formula	symmetry	case	functional	result
TiNi2Al	P63/mmc	Tl substituting for Al, 1 in 8	GGA-PBEsol	substitution energy E_sub 2.02 eV
Pt6Ga8Si	R-3	-	GGA-PBEsol	formation energy per atom -0.60 eV per atom
NbRu2Li	Fm-3m	-	optPBE-vdW	average DOS within approximately ±0.4 eV of the Fermi level 0.794 states/eV per atom
Hf2Ge	I4/mcm	Cu_Ge, 1 out of 8	HSE	substitution energy E_sub 2.34 eV